Mn2FeAsO6 (space group R3, No. 146) by r2SCAN+U -> average volume per atom 10.6 Å³ per atom